[transition-state theory on optB88-vdW//r2SCAN+rVV10] amorphous Al2O3 with 7.2 OH per nm², reaction Ru(tmm)(CO)3 → Ru(tmm)(CO)2* + CO (Ru(tmm)(CO)3 = tricarbonyl(trimethylenemethane)ruthenium) at a full inhibitor layer of bis(dimethylamino)dimethylsilane (bound by SiMe2(NMe2)2 + H* → SiC4H12N* + C2H7N; 1.8 per nm²), 1.11 nm² cell, gas at 10 Pa (remark: not checked against measurements; from a constrained structure, not a true saddle; one patch of a glass that a learned potential made; the slab has a lower form; with estimated vibrations): log10 of the site-normalised net rate (s⁻¹) at 150 °C, parallel reactions not considered = -21.6, log10 of the site-normalised net rate (s⁻¹) at 250 °C, parallel reactions not considered = -17.5, log10 of the site-normalised net rate (s⁻¹) at 350 °C, parallel reactions not considered = -14.7
[transition-state theory on optB88-vdW//r2SCAN+rVV10] a-Si3N4 with an areal density of 4.3 per nm² for NH2 and 4.3 per nm² for NH, reaction N-H* + Ru(EtCp)2 → N-Ru(EtCp)* + EtCpH (Ru(EtCp)2 = bis(ethylcyclopentadienyl)ruthenium) at a full inhibitor layer of methanesulfonic acid (bound by MeSO3H + NH2* → CH3SO3* + NH3; 3.4 per nm²), A = 1.16 nm², P = 10 Pa (remark: not checked against measurements; a higher saddle may lie on the way; its edge-sharing tetrahedra may be unusually reactive; one patch of a glass that a learned potential made; the slab has a lower form; with estimated vibrations): log10 of the site-normalised net rate (s⁻¹) at 150 °C, parallel reactions not considered = -41.0, log10 of the site-normalised net rate (s⁻¹) at 250 °C, parallel reactions not considered = -33.4, log10 of the site-normalised net rate (s⁻¹) at 350 °C, parallel reactions not considered = -28.3
[transition-state theory on rev-vdW-DF2//r2SCAN+rVV10] bare Ru(0001) surface, reaction [C2H3O2]* + Ru(C6H6)(chd) → [C2H3O2]Ru(C6H6)* + chd (Ru(C6H6)(chd) = (benzene)(1,3-cyclohexadiene)ruthenium) at a full inhibitor layer of acetic acid (bound by AcOH → C2H3O2* + ½ H2; 7.6 per nm²), less one molecule per cell,, A = 1.57 nm², P = 10 Pa (remark: not checked against measurements; from a constrained structure, not a true saddle; with estimated vibrations): log10 of the site-normalised net rate (s⁻¹) at 150 °C, parallel reactions not considered = -30.1, log10 of the site-normalised net rate (s⁻¹) at 250 °C, parallel reactions not considered = -24.5, log10 of the site-normalised net rate (s⁻¹) at 350 °C, parallel reactions not considered = -20.7
[transition-state theory on optB88-vdW//r2SCAN+rVV10] non-crystalline SiO2 with 4.1 surface OH groups per square nanometer, reaction [CHO2]* + Mo(CO)6 → [CHO2]Mo(CO)5* + CO at a full inhibitor layer of HCOOH (bound by HCOOH + OH* → CHO2* + H2O; 4.1 per nm²), A = 1.45 nm², P = 10 Pa (remark: not checked against measurements; from a constrained structure, not a true saddle; one patch of a glass that a learned potential made; the slab has a lower form; with estimated vibrations): log10 of the site-normalised net rate (s⁻¹) at 150 °C, parallel reactions not considered = -8.4, log10 of the site-normalised net rate (s⁻¹) at 250 °C, parallel reactions not considered = -6.7, log10 of the site-normalised net rate (s⁻¹) at 350 °C, parallel reactions not considered = -5.6
[transition-state theory on optB88-vdW//r2SCAN+rVV10] bare W(110) surface, reaction MoOF4 → MoF4* + O* at a full inhibitor layer of bis(dimethylamino)dimethylsilane (bound by SiMe2(NMe2)2 → SiC4H12N* + C2H6N*; 1.3 per nm²), A = 1.48 nm², P = 10 Pa (remark: not checked against measurements; from a constrained structure, not a true saddle; the top may be a constrained point on the way into the layer; with estimated vibrations): log10 of the site-normalised net rate (s⁻¹) at 250 °C, parallel reactions not considered = 4.2, log10 of the site-normalised net rate (s⁻¹) at 400 °C, parallel reactions not considered = 4.2, log10 of the site-normalised net rate (s⁻¹) at 550 °C, parallel reactions not considered = 2.1
[transition-state theory on r2SCAN+rVV10] bare Mo(110) surface, reaction HfCl4 → HfCl3* + Cl* at a full inhibitor layer of (dimethylamino)trimethylsilane (bound by SiMe3(NMe2) → SiC5H14N* + ½ H2; 2.0 per nm²), less one molecule per cell,, A = 1.54 nm², P = 10 Pa (remark: not checked against measurements; the product can fall back, so it assumes a further step that takes 1 s; with estimated vibrations): log10 of the site-normalised net rate (s⁻¹) at 150 °C, parallel reactions not considered = -0.1, log10 of the site-normalised net rate (s⁻¹) at 250 °C, parallel reactions not considered = -0.1, log10 of the site-normalised net rate (s⁻¹) at 350 °C, parallel reactions not considered = -0.1
[transition-state theory on r2SCAN+rVV10] non-crystalline Ta2O5 with 4.7 surface OH groups per square nanometer, reaction HfCp2Cl2 → HfC10H10Cl* + Cl* (HfCp2Cl2 = dichlorobis(cyclopentadienyl)hafnium), A = 1.27 nm², P = 10 Pa (remark: this method missed its lab check on sticking probabilities; one patch of a glass that a learned potential made; other bonds change too; the product can fall back, so it assumes a further step that takes 1 s; the slab has a lower form; with estimated vibrations): log10 of the site-normalised net rate (s⁻¹) at 150 °C, parallel reactions not considered = 2.1, log10 of the site-normalised net rate (s⁻¹) at 250 °C, parallel reactions not considered = 0.6, log10 of the site-normalised net rate (s⁻¹) at 350 °C, parallel reactions not considered = -1.9, log10 of the site-normalised net rate (s⁻¹) at 450 °C, parallel reactions not considered = -3.6
[transition-state theory on r2SCAN+rVV10] bare Cu(111), reaction Hf(NMe2)4 → C8H23HfN4* + H* (by C-H scission; Hf(NMe2)4 = tetrakis(dimethylamido)hafnium) at a full inhibitor layer of pyrrole (bound by pyrrole → C4H4N* + ½ H2; 4.0 per nm²), 1.48 nm² cell, gas at 10 Pa (remark: not checked against measurements; assumes that the H is carried off; the inhibitors move aside, over an unknown barrier; with estimated vibrations): log10 of the site-normalised net rate (s⁻¹) at 150 °C, parallel reactions not considered = -7.5, log10 of the site-normalised net rate (s⁻¹) at 250 °C, parallel reactions not considered = -7.1, log10 of the site-normalised net rate (s⁻¹) at 350 °C, parallel reactions not considered = -6.8
[transition-state theory on optB88-vdW//r2SCAN+rVV10] Si(100)-(2×1) with H-Si-Si-H surface dimers (one H per dimer atom), reaction SiHCl3 → SiHCl2* + Cl* (opening one of the surface's Si-Si bonds), A = 1.18 nm², P = 10 Pa (remark: r2SCAN+rVV10 missed its lab check on sticking probabilities; a lower path may exist; with estimated vibrations): log10 of the site-normalised net rate (s⁻¹) at 150 °C, parallel reactions not considered = -22.9, log10 of the site-normalised net rate (s⁻¹) at 250 °C, parallel reactions not considered = -18.4, log10 of the site-normalised net rate (s⁻¹) at 350 °C, parallel reactions not considered = -15.4, log10 of the site-normalised net rate (s⁻¹) at 450 °C, parallel reactions not considered = -13.1
[transition-state theory on r2SCAN+rVV10] pristine (100) surface of TiN, reaction WCl5 → WCl4* + Cl* at a full inhibitor layer of aniline (bound by aniline → C6H6N* + ½ H2; 4.5 per nm²), less one molecule per cell,, A = 1.78 nm², P = 10 Pa (remark: not checked against measurements; from a constrained structure, not a true saddle; the adsorbed precursor is ionized, so this holds only at about one per cell; with estimated vibrations): log10 of the site-normalised net rate (s⁻¹) at 250 °C, parallel reactions not considered = 4.1, log10 of the site-normalised net rate (s⁻¹) at 400 °C, parallel reactions not considered = 4.0, log10 of the site-normalised net rate (s⁻¹) at 550 °C, parallel reactions not considered = 4.0
[transition-state theory on rev-vdW-DF2//r2SCAN+rVV10] model Ru native oxide: disordered RuO2 overlayer on Ru(0001), 3.8 OH per nm², reaction Hf(NMe2)4 → C8H23HfN4* + H* (by C-H scission; Hf(NMe2)4 = tetrakis(dimethylamido)hafnium) at a full inhibitor layer of acetic acid (bound by AcOH + OH* → C2H3O2* + H2O; 3.8 per nm²), A = 1.57 nm², P = 10 Pa (remark: not checked against measurements; a product has no bond to the surface, and might desorb; its electronic state is in doubt; one patch of a glass that a learned potential made; the product can fall back, so it assumes a further step that takes 1 s; with estimated vibrations): log10 of the site-normalised net rate (s⁻¹) at 150 °C, parallel reactions not considered = -12.6, log10 of the site-normalised net rate (s⁻¹) at 250 °C, parallel reactions not considered = -13.7, log10 of the site-normalised net rate (s⁻¹) at 350 °C, parallel reactions not considered = -14.5
[transition-state theory on optB88-vdW//r2SCAN+rVV10] amorphous TiO2 with 4.1 OH per nm², reaction Ti(NMe2)4 → Ti(NMe2)3* + NMe2* (Ti(NMe2)4 = tetrakis(dimethylamido)titanium), 1.46 nm² cell, gas at 10 Pa (remark: r2SCAN+rVV10 missed its lab check on sticking probabilities; a higher saddle may lie on the way; one patch of a glass that a learned potential made; the product can fall back, so it assumes a further step that takes 1 s; with estimated vibrations): log10 of the site-normalised net rate (s⁻¹) at 150 °C, parallel reactions not considered = 2.3, log10 of the site-normalised net rate (s⁻¹) at 250 °C, parallel reactions not considered = -1.9, log10 of the site-normalised net rate (s⁻¹) at 350 °C, parallel reactions not considered = -4.9, log10 of the site-normalised net rate (s⁻¹) at 450 °C, parallel reactions not considered = -7.0
[transition-state theory on HSE06-D3(BJ)//r2SCAN+rVV10] non-crystalline InGaZnO4 with 6.9 surface OH groups per square nanometer, reaction O-H* + Ru(EtCp)2 → O-Ru(EtCp)* + EtCpH (Ru(EtCp)2 = bis(ethylcyclopentadienyl)ruthenium) at a full inhibitor layer of (dimethylamino)trimethylsilane (bound by SiMe3(NMe2) + H* → SiC3H9* + C2H7N; 3.4 per nm²), A = 1.16 nm², P = 10 Pa (remark: not checked against measurements; crowded by its periodic images; from a constrained structure, not a true saddle; one patch of a glass that a learned potential made; the final products' energy is unknown; the slab has a lower form; with estimated vibrations): log10 of the site-normalised net rate (s⁻¹) at 150 °C, parallel reactions not considered = -57.4, log10 of the site-normalised net rate (s⁻¹) at 250 °C, parallel reactions not considered = -46.8, log10 of the site-normalised net rate (s⁻¹) at 350 °C, parallel reactions not considered = -39.5
[transition-state theory on optB88-vdW//r2SCAN+rVV10] native oxide of tungsten, modeled as amorphous WO3 with 4.1 OH per nm², reaction [C2H3O2]* + Ru(tmm)(CO)3 → [C2H3O2]Ru(tmm)(CO)2* + CO (Ru(tmm)(CO)3 = tricarbonyl(trimethylenemethane)ruthenium) at a full inhibitor layer of acetic acid (bound by AcOH + OH* → C2H3O2* + H2O; 3.4 per nm²), less one molecule per cell,, A = 1.46 nm², P = 10 Pa (remark: not checked against measurements; an unconfirmed saddle; one patch of a glass that a learned potential made; with estimated vibrations): log10 of the site-normalised net rate (s⁻¹) at 150 °C, parallel reactions not considered = -13.8, log10 of the site-normalised net rate (s⁻¹) at 250 °C, parallel reactions not considered = -11.3, log10 of the site-normalised net rate (s⁻¹) at 350 °C, parallel reactions not considered = -9.5
[transition-state theory on rev-vdW-DF2//r2SCAN+rVV10] Ge(100)-(2×1) with H-Ge-Ge-H surface dimers (one H per dimer atom), reaction Ge-H* + SiH3Cl → Ge-Cl* + SiH4, A = 1.28 nm², P = 10 Pa (remark: this method missed its lab check on sticking probabilities; a lower path may exist): log10 of the site-normalised net rate (s⁻¹) at 150 °C, parallel reactions not considered = -12.9, log10 of the site-normalised net rate (s⁻¹) at 250 °C, parallel reactions not considered = -10.1, log10 of the site-normalised net rate (s⁻¹) at 350 °C, parallel reactions not considered = -8.2, log10 of the site-normalised net rate (s⁻¹) at 450 °C, parallel reactions not considered = -6.8
[transition-state theory on optB88-vdW//r2SCAN+rVV10] non-crystalline HfO2 with 6.7 surface OH groups per square nanometer, reaction O-H* + Hf(OtBu)4 → O-Hf(OtBu)3* + tBuOH (Hf(OtBu)4 = tetrakis(tert-butoxo)hafnium) at a full inhibitor layer of trimethoxy(propyl)silane (bound by Si(nPr)(OMe)3 + H* → SiC5H13O2* + CH4O; 2.5 per nm²), A = 1.19 nm², P = 10 Pa (remark: not checked against measurements; crowded by its periodic images; from a constrained structure, not a true saddle; one patch of a glass that a learned potential made; the final products' energy is unknown; with estimated vibrations): log10 of the site-normalised net rate (s⁻¹) at 150 °C, parallel reactions not considered = -47.8, log10 of the site-normalised net rate (s⁻¹) at 250 °C, parallel reactions not considered = -40.3, log10 of the site-normalised net rate (s⁻¹) at 350 °C, parallel reactions not considered = -35.1
[transition-state theory on rev-vdW-DF2//r2SCAN+rVV10] hydroxylated monoclinic ZrO2(-111) with 4.5 bridging OH nm⁻², reaction [C4H9S]* + HfCl4 → Cl* + [C4H9S]HfCl3 at a full inhibitor layer of butanethiol (bound by BuSH + OH* → C4H9S* + H2O; 3.0 per nm²), less one molecule per cell,, A = 1.33 nm², P = 10 Pa (remark: not checked against measurements; from a constrained structure, not a true saddle; the adsorbed product is only the whole precursor, with a bridging ligand; the products lie above the transition state; the top may be a constrained point on the way into the layer; with estimated vibrations): log10 of the site-normalised net rate (s⁻¹) at 150 °C, parallel reactions not considered = -13.4, log10 of the site-normalised net rate (s⁻¹) at 250 °C, parallel reactions not considered = -7.1, log10 of the site-normalised net rate (s⁻¹) at 350 °C, parallel reactions not considered = -2.8
[transition-state theory on r2SCAN+rVV10] Si0.5Ge0.5(100)-(2×1), with one H on each dimer atom, reaction Ge-H* + aniline → Ge-NHPh* + H2, 1.22 nm² cell, gas at 10 Pa (remark: this method missed its lab check on sticking probabilities; from a constrained structure, not a true saddle; one random arrangement of the alloy; with estimated vibrations): log10 of the site-normalised net rate (s⁻¹) at 150 °C, parallel reactions not considered = -20.1, log10 of the site-normalised net rate (s⁻¹) at 250 °C, parallel reactions not considered = -16.4, log10 of the site-normalised net rate (s⁻¹) at 350 °C, parallel reactions not considered = -13.9, log10 of the site-normalised net rate (s⁻¹) at 450 °C, parallel reactions not considered = -12.1
[transition-state theory on r2SCAN+rVV10] model native oxide of Mo: a-MoO3, 4.1 OH nm⁻², reaction O-H* + MoO2(acac)2 → O-MoO2(acac)* + Hacac (MoO2(acac)2 = bis(acetylacetonato)dioxomolybdenum), A = 1.46 nm², P = 10 Pa (remark: this method missed its lab check on sticking probabilities; a structure isn't fully relaxed; from a constrained structure, not a true saddle; one patch of a glass that a learned potential made; with estimated vibrations): log10 of the site-normalised net rate (s⁻¹) at 150 °C, parallel reactions not considered = -11.6, log10 of the site-normalised net rate (s⁻¹) at 250 °C, parallel reactions not considered = -7.3, log10 of the site-normalised net rate (s⁻¹) at 350 °C, parallel reactions not considered = -6.0, log10 of the site-normalised net rate (s⁻¹) at 450 °C, parallel reactions not considered = -5.7
[transition-state theory on optB88-vdW//r2SCAN+rVV10] bare Pt(111) surface, reaction Ru(tmm)(CO)3 → Ru(tmm)(CO)2* + CO* (Ru(tmm)(CO)3 = tricarbonyl(trimethylenemethane)ruthenium) at a full inhibitor layer of butanethiol (bound by BuSH → C4H9S* + ½ H2; 5.4 per nm²), A = 1.67 nm², P = 10 Pa (remark: not checked against measurements; from a constrained structure, not a true saddle; the final products' energy is unknown; with estimated vibrations): log10 of the site-normalised net rate (s⁻¹) at 150 °C, parallel reactions not considered = -37.0, log10 of the site-normalised net rate (s⁻¹) at 250 °C, parallel reactions not considered = -30.3, log10 of the site-normalised net rate (s⁻¹) at 350 °C, parallel reactions not considered = -25.7